We ran WC on double perovskite Ba2ScTaO6 (remark: doubtful: it includes the strain energy of another functional's geometry) and found that its formation energy is -3.28 eV/atom.
We ran PBE+U on K3YMn2O6 (No. 58) and found that its formation energy is -2.15 eV/atom.
We ran r2SCAN+D3(BJ) on InB2N2P (P3m1) and found that its formation energy is -0.50 eV/atom.
We ran DFT-LDA on WTiO4 (No. 65) (remark: doubtful: it includes the strain energy of another functional's geometry) and found that its formation energy is -2.78 eV/atom.
When InGaPSb (No. 25) is calculated with PET-MAD-S 1.6 (machine-learned potential), the formation energy is -0.26 eV/atom.
We ran DFT (PBE) on antiperovskite MgCo3C and found that its formation energy is -0.10 eV/atom.
We ran DFT (PBEsol) on ThPb3 (No. 221) and found that its formation energy is -0.28 eV/atom.
When NbV3O8 (No. 65) is calculated with DFT (PBE), the formation energy is -2.44 eV/atom.
We ran DFT (PBE) on Cd4SSeTe2 (No. 6) and found that its formation energy is -0.53 eV/atom.
We ran DFT (PBE) on Cu2InSn (No. 123) (remark: doubtful: it includes the strain energy of another functional's geometry) and found that its formation energy is 0.26 eV/atom.
We ran r2SCAN meta-GGA on K3NaFeCl6 (No. 166) and found that its formation energy is -1.85 eV/atom.
We ran MACE-MPA-0 (machine-learned potential) on RhCuAl (No. 47) and found that its formation energy is 0.05 eV/atom.